With DD-PBE0 on r2SCAN geometries, we obtain for an interstitial metal atom, Mo, in organosilicate low-k dielectric (SiCOH) with [CH3]/[Si] = 2/3 (EF at midgap) (remark: not checked against measurements; the glass is a bond-switching model; a higher charge may be more stable) a preferred charge state of 1 e.
Calculations on phosphorus atom replacing selenium in a free-standing 2H-MoSe2 monolayer with DFT-HSE06 (remark: such sites, shapes and spins missed their lab check) yield a total magnetic moment (spin only) in charge state +1 of 0.0 μB, a nearest-neighbour P–Mo distance in charge state +1 of 2.29 Å, a Bader charge on P (q = +1) of -0.35 e, a total magnetic moment (spin only) in charge state 0 of 1 μB, a nearest-neighbour P–Mo distance in charge state 0 of 2.36 Å and a Bader charge on P (q = 0) of -0.44 e.
With HSE06 on r2SCAN geometries, we obtain for a Ga atom (with a share of the trapped electrons; neighbours O at 1.88, 1.89 and 1.95 Å; nearest metal Ga at 2.57 Å; 1.76 Å from the defect) at an O vacancy (charge 0; the missing O was bonded to 2 Ga and 1 Zn; nearest metals Ga at 1.5 Å, Ga at 1.8 Å, Zn at 2.7 Å, Ga at 3.4 Å and Zn at 3.5 Å) in non-crystalline In–Ga–Zn oxide with [In]:[Ga]:[Zn] = 1:3:2 (remark: such values missed their lab check; a learned potential made the glass) a ⁷¹Ga NMR quadrupolar coupling parameter C_Q of -21.8 MHz and a quadrupolar asymmetry parameter ηQ of 0.73.
With RPBE ΔSCF on r2SCAN+rVV10 geometries, we obtain for a surface Si atom (bonded to 3 Co and 2 Si, and to I of the adsorbate; level with the adsorbate-free surface's top heavy atom) beside reacted HI (split into I (on Co and Si) and H (on Co)) on clean CoSi2(111) surface with Si–Co–Si trilayer termination (coverage = 0.91/nm2) (remark: its lab check passed, but had no case like this; other products may be lower) a Si 2p3/2 core-electron binding energy (CEBE) from EF on a scale anchored to one measured line of 99.57 eV and a Si 2p3/2 core-level shift with respect to the substrate line of 0.07 eV.
Calculations on an oxygen–phosphorus defect pair (O_P–P_In) in cubic InP (F-43m) (most stable geometry for each charge state) with DD-r2SCAN yield a trap level Et − Ev (+3/+1) of 0.08 eV, a pressure coefficient of ε(+3/+1) − EV of -90 meV/GPa and a d[EC − ε(+3/+1)]/dP of 178 meV/GPa.
Calculations on the gas-phase dissociative electron attachment e⁻ + WCl5(PMe3) → WCl5⁻ + PMe3 with B2GP-PLYP-D3(BJ)//ωB97X-D3(BJ) (remark: not checked against measurements) yield a thermochemical onset at 0 K of -1.53 eV.
Calculations on an Al atom (bonded to 2 C and Cl, and to 3 Ru of the surface) of intact adsorbed AlMe2Cl on Ru(0001) (clean surface) (coverage = 0.99/nm2) with PBEsol ΔSCF on r2SCAN+rVV10 geometries (remark: not checked against measurements; at best metastable, as a reacted form is lower) yield an Al 2p3/2 binding energy shift relative to Al bonded to 2 C and Cl in gas-phase AlMe2Cl, with the work function of the adsorbate-free surface added of -2.39 eV.
With RPBE + defect scattering theory, we obtain for the scandium self-interstitial in ScAl2 (Fd-3m) (forcing a single Al atom off its regular site) (remark: not checked against measurements; less reliable, as a host atom has left its site) a dilute-limit defect resistivity per at.% of 47.6 μΩ cm per at.%.
With HSE06 ΔSCF, we obtain for an O atom (bonded to 1 Ga at 1.97 Å and 2 In at 2.12 to 2.17 Å; 2.0 Å into the amorphous InGaZnO4 from the interface) in a stack of amorphous HfO2 on amorphous InGaZnO4 (remark: atoms' shifts narrowly missed their lab check; one small model of the interface) a ΔBE(O 1s) vs. the amorphous InGaZnO4 interior mean of -0.08 eV.
With r2SCAN ΔSCF on r2SCAN+rVV10 geometries, we obtain for a surface O atom (bonded to 4 Hf; 2.8 Å below the surface's top heavy atom; one of 8 alike) of hydroxylated m-HfO2(001) at a bridging OH coverage of 7.6 nm⁻² (remark: its lab check passed, but had no case like this) an O 1s binding energy (referenced to the vacuum level, calibrated to one measured line) of 535.68 eV, an O 1s core-level shift with respect to the substrate line of 0.38 eV, an initial-state contribution to the O 1s core-level shift relative to the substrate peak of 0.28 eV and an O 1s final-state shift vs. the substrate line of 0.10 eV.
Calculations on polar orthorhombic (Pca21) HfO2 with Sc on 6.25% of the cation sites and compensating vacancies on 1.56% of the O sites (stress-free, one quasi-random Hf30Sc2O63 cell, lowest unconstrained path found for polarization reversal in 32 formula units) with r2SCAN+rVV10 (remark: not checked against measurements) yield a ΔEsw (switching barrier) of 53.4 meV per formula unit.
With PBE0-D3(BJ) on r2SCAN+rVV10 geometries, we obtain for the reaction Si-C + NH3 → Si-NH2 + H-C of one molecule with one Si-C bond in hydrogen-free silicon oxycarbide glass with 9 atomic percent carbon (simulated as Si42C10O64) (Si–C 1.89 Å, one bond taken as typical, target Si linked to 3 O and 1 C, outgoing C linked to 4 Si at 107°/114°/117° to the bond) (remark: barely checked against measurements; the glass is a bond-switching model; other bonds change too; probably about 0.2 eV too low, to judge by coupled cluster on molecules; includes the molecule's move from another atom, where it may react more easily) a barrier height from the molecule's lowest-energy configuration adjacent to the bond of 2.84 eV.
With r2SCAN+rVV10, we obtain for 2-atom Ir nucleus on a Mo(110) substrate (non-reacted adsorption configuration) (remark: this method missed its lab check) an energy of the heaped or upright form less the flat-lying form of 4.28 eV.
With DFT-r2SCAN, we obtain for Fe on Al's site at the top of the slip by [001] on (110) in RuAl (Pm-3m) (remark: not checked against measurements; this method probably overstates the magnetism; the straight path's top, though a path that relaxes sideways is lower) an E_seg at the site nearest the fault plane, negative for binding of 0.569 eV and a segregation energy at the lowest-energy site near the fault (negative = bound) of 0.021 eV.
With DFT-HSE06, we obtain for the gallium self-interstitial in monoclinic Ga2O3 (charge +2, spin 1/2, about Cs symmetry, nucleus: Ga with 4 O at 1.82 to 2.13 Å and 1 Ga at 2.49 Å, part of the defect and with the most spin) (remark: this charge is never the stable one; the isotropic part lacks core polarization) a ⁶⁹Ga A-tensor eigenvalue of least magnitude of 2144 MHz, an intermediate-magnitude principal value of the ⁶⁹Ga hyperfine tensor of 2147 MHz and a largest-magnitude principal value of the ⁶⁹Ga hyperfine tensor of 2364 MHz.
With DD-PBE0, we obtain for the N-for-O substitution in amorphous In-Ga oxide with 1 In to every 2 Ga (at an O site with original Ga–O bond lengths of 1.87, 1.88 and 2.04 Å) (remark: a learned potential made the glass; not checked against measurements, and a related check on crystals missed; one site in one model) a trap depth Ec − Et (+1/-1) of 1.27 eV and a trap level Et − Ev (+1/-1) of 2.73 eV.
With DFT-HSE06, we obtain for tetragonal (P42/nmc) Hf0.5Zr0.5O2 with Ca on 3.12% of the cation sites, compensating vacancies on 1.56% of the O sites and uncompensated vacancies on 3.12% of the O sites (stress-free, one quasi-random Zr16Hf15CaO61 cell) (remark: the same calculation in r2SCAN+rVV10 missed its lab check; the tetragonal cell is distorted, and is tetragonal only on average; functionals disagree widely) a direction-averaged clamped-strain static permittivity of 33.5, a lowest principal low-frequency permittivity at constant strain, electronic plus ionic of 21.4, an intermediate principal clamped static permittivity ε^S of 37.8 and a largest eigenvalue of the static dielectric tensor at fixed strain of 41.3.
Calculations on the reaction CCN* → C2* + N* on Si-terminated PtSi(011) (axes b < a < c) with r2SCAN+rVV10//rev-vdW-DF2 (remark: not checked against measurements; the surface itself rearranges) yield a reaction energy for separately adsorbed reactants and products of 1.93 eV.
Calculations on polar orthorhombic (Pca21) ZrO2 with Y on 6.25% of the cation sites and Nb on 6.25% of the cation sites ((001) film at 0% biaxial strain, one quasi-random Zr28Y2Nb2O64 cell, uniform polarization reversal with the polar and spacer layers swapping roles) with HSE06 on r2SCAN+rVV10 geometries yield a theoretical energy gap (at the transition state) of 4.8 eV.
Calculations on rock salt AlN (stress-free) with DFT-r2SCAN yield an a-axis lattice constant of 4.039 Å.
With DFT (LDA), we obtain for Pca2₁ ZrO2 with In on 3.12% and Ta on 3.12% of the cation sites (fully relaxed at zero stress, one Zr30InTaO64 special quasirandom structure, uniform switching path that exchanges the polar and spacer layers) (remark: not checked against measurements) an energy of the switched state relative to the initial state, with the dopant sites unchanged of -0.5 meV per formula unit and a Psp (half the switching charge along c) of 56.3 μC cm⁻².
Calculations on the gas-phase dissociative electron attachment e⁻ + MeSO3H → CH3SO3⁻ + H (parent molecule: methanesulfonic acid) with PBE0-D3(BJ)//ωB97X-D3(BJ) (remark: not checked against measurements) yield a thermochemical onset at 0 K of 0.20 eV.
With a collision-limit estimate on r2SCAN-D4//PBE0-D3(BJ), we obtain for the gas-phase reaction [La(NEt2)3]2 → 2 La(NEt2)3 (remark: not checked against measurements) an upper-limit estimate of log10(k∞ / s⁻¹) at T = 200 °C of 0.1, an upper-limit estimate of log10(k∞ / s⁻¹) at T = 300 °C of 3.8 and an upper-limit estimate of log10(k∞ / s⁻¹) at T = 400 °C of 6.4.
With DFT (LDA), we obtain for polar orthorhombic (Pca21) HfO2 with Mg on 3.12% of the cation sites and compensating vacancies on 1.56% of the O sites ((111)-oriented film at -3% epitaxial strain, biaxial, one Hf31MgO63 special quasirandom structure, uniform switching through the t-phase) (remark: not checked against measurements) a ΔEsw (switching barrier) of 38.4 meV per formula unit, an energy of the switched state relative to the initial state, with the dopant sites unchanged of 13.2 meV per formula unit and a Psp (half the switching charge along c) of 56.7 μC cm⁻².
Calculations on the reaction MeSO3H → O3SMe* + H* (by O-H scission, opening one of the surface's Si-O bonds; MeSO3H = methanesulfonic acid) on methylated amorphous SiO2 as a model for SiOCH, with 2.8 Si–CH3 nm⁻² and 1.4 OH nm⁻² (1.45 nm² slab cell, gas phase at 10 Pa) with transition-state theory on rev-vdW-DF2//r2SCAN+rVV10 (remark: this method missed its lab check on sticking probabilities; one patch of a glass that a learned potential made; the slab may have a lower form; with estimated vibrations) yield a log10 of the first-order rate constant for reaction of the adsorbed species, in s⁻¹, at 250 °C of -2.1.
Calculations on the (100) boundary between ferroelectric domains with polarizations 180° apart in tetragonal BaTiO3 (-1.5% in-plane biaxial strain, polar axis out of plane) with r2SCAN+rVV10 (remark: not checked against measurements) yield an EDW of 17.3 mJ/m², an energy barrier for domain-wall motion by one step, per unit area of 77.4 mJ/m², a domain-to-domain polarization change, ΔP of 86.1 μC cm⁻², a lattice expansion perpendicular to the wall plane of 1 pm and a largest Bloch-like polar displacement in the wall of 0.000 Å.
With PBE0-D3(BJ) on r2SCAN+rVV10 geometries, we obtain for one He atom in borophosphosilicate glass with three B and two P to 14 Si (modelled as Si28B6P4O75) (at one cell's bottleneck, in a ring of 7 Si, 1 B, 3 P and 11 O atoms, centred 2.42 Å from the nearest atom of the undisturbed glass, closest contact He to O 2.48 Å) (remark: not checked against measurements; the glass is a bond-switching model) a permeation energy barrier ΔE_perm (top of the easiest pathway through the glass, with the free gas as zero) of 0.11 eV and an energy barrier for diffusion along the easiest path through the glass (highest point minus lowest-energy site) of 0.17 eV.
Calculations on a Ga atom (bonded to 5 O at 1.83 to 2.23 Å) in amorphous InGaZnO4 (cooled at 3 K/ps) (defect-free, quenched sample 7) with DFT-r2SCAN (remark: such values missed their lab check; a learned potential made the glass) yield a ⁷¹Ga NMR quadrupolar coupling parameter C_Q of -22.9 MHz and a quadrupolar asymmetry parameter ηQ of 0.61.
With DD-PBE0, we obtain for an O vacancy in amorphous In-Ga-Zn oxide (In:Ga:Zn = 1:4:1) (174-atom sample no. 7, Fermi level at the conduction band minimum, against ½O2) (remark: a learned potential made the glass; not checked against measurements) a formation plus migration energy for long-range diffusion, from the lowest-energy site, charge state +2 of 5.64 eV.
With HISS, we obtain for near-interface oxygen vacancy in a-Al2O3/a-InGaZn4O7 (2.6 Å into the amorphous InGaZn4O7 from interface 2, total charge 0, reaction: the O vacancy + H2 → 2 H on its cations) (remark: one path at one site in one model; not checked against measurements) a reverse barrier of 1.55 eV.
With spin-polarized r2SCAN+rVV10 on geometries relaxed without spin, we obtain for a shorted capacitor of wurtzite Al0.67Sc0.33N (0001) between Pt(111) electrodes (8 cation planes thick, ordered alloy with zigzag chains of the rarer cation, fcc Pt strained to fit the film, abrupt single-domain model, with 2/3 N added for each outermost cation at its top interface, polarized toward the top interface) (remark: the same calculation in HSE06 missed its lab check) an electron SBH at the interface on the tail side of the polarization vector of 1.81 eV, an electron Schottky barrier height with polarization pointing toward the interface of 2.22 eV, a hole barrier height for polarization directed away from the interface of 1.48 eV and an EF − EV at the interface that the polarisation points towards of 1.08 eV.
With r2SCAN+rVV10, we obtain for the reaction Si-Si + NH3 → Si-NH2 + H-Si of one molecule with one Si-Si bond in hydrogenated amorphous silicon-carbon alloy (a-SiC:H) with 42 at.% H (model composition Si40C44H60) (at one 2.33 Å bond picked as typical, with the attacked Si bonded to 1 H, 1 C and 2 Si, and the leaving Si to 3 C and 1 Si at angles of 99°, 103° and 114° to the bond, at the transition state) (remark: the glass is a bond-switching model) a Bader charge on the attacked Si atom of 1.84 e, an atoms-in-molecules (AIM) net charge of the leaving silicon of 1.95 e, a QTAIM charge of the molecule's N atom of -1.48 e and a Bader charge of the transferred hydrogen of 0.07 e.